Crystal, Functional, Result
film of WC on InGaP2(110), DFT (r2SCAN), energy per unit interface area 2.37 J m⁻²
KTaO3(110) on a Sr2In2O5(100) substrate, r²SCAN+rVV10, work of separation 1.35 J m⁻²; shortest interatomic distance across the interface 1.81 Å; interface dipole (ID) 0.06 eV